{"compound": "tetragonal ThTe4", "space_group": "P4/mcc", "method": "r²SCAN, for the best-conducting or the mean polarisation", "threshold energy for interband transitions to give ε″ = 1 (most conductive or averaged polarisation) [eV]": 1.06}
{"compound": "orthorhombic NbSe4", "space_group": "Pccm", "method": "r²SCAN, for the best-conducting or the mean polarisation", "threshold energy for interband transitions to give ε″ = 1 (most conductive or averaged polarisation) [eV]": 2.24, "lowest plasmon energy for the most conductive or the average polarisation [eV]": 1.19}